We ran PET-OMat-S (machine-learned potential) on CuCoSnTe4 [Imma, no. 74] and found that its lowest optical phonon at the zone centre (negative if imaginary) is 34.08 cm⁻¹.
We ran MACE-MPA-0 (machine-learned potential) on Sc2Rh4Au2B [I4/mmm, no. 139] and found that its lowest optical phonon at the zone centre (negative if imaginary) is 58.51 cm⁻¹.
When Ca4Hf3RuO12 [P4/mmm] is calculated with SevenNet-0 (machine-learned potential), the lowest optical phonon at the zone centre (negative if imaginary) is -145.7 cm⁻¹.
We ran DFT (r2SCAN) on hexagonal La2O2S (+3% biaxial strain in the (0001) plane) and found that its lowest optical phonon at the zone centre (negative if imaginary) is 100.5 cm⁻¹.
We ran PET-OMat-S (machine-learned potential) on ordered Al0.5Ga0.5Sb0.75As0.25 [P3m1, no. 156] and found that its lowest optical phonon at the zone centre (negative if imaginary) is 37.93 cm⁻¹.
We ran Stillinger-Weber (force field) on ordered Cd0.625Zn0.375S0.875Te0.125 [Cm, no. 8] and found that its lowest optical phonon at the zone centre (negative if imaginary) is 76.56 cm⁻¹.
We ran DFT (PBEsol) on GaAlPSb [Pmc21] and found that its lowest optical phonon at the zone centre (negative if imaginary) is 49.77 cm⁻¹.
We ran SevenNet-l3i5 (machine-learned potential) on Zr2MnPt9 [P4/mmm] and found that its lowest optical phonon at the zone centre (negative if imaginary) is 53.67 cm⁻¹.
When C8O4Te2 [Pnnm, no. 58] (+1% biaxial strain in the (001) plane) is calculated with rVV10, the lowest optical phonon at the zone centre (negative if imaginary) is 21.10 cm⁻¹.
When VSi4C5 [R3m, no. 160] is calculated with MACE-MPA-0 (machine-learned potential), the lowest optical phonon at the zone centre (negative if imaginary) is 109.4 cm⁻¹.
When Ta5Ag [C2/m, no. 12] is calculated with EAM (force field) (remark: doubtful: it relaxed to a cell whose proportions differ from the given one's by over 8%), the lowest optical phonon at the zone centre (negative if imaginary) is 72.90 cm⁻¹.
When Ti2MnF9 [P-3m1, no. 164] is calculated with CHGNet 0.3.0 (machine-learned potential), the lowest optical phonon at the zone centre (negative if imaginary) is 50.82 cm⁻¹.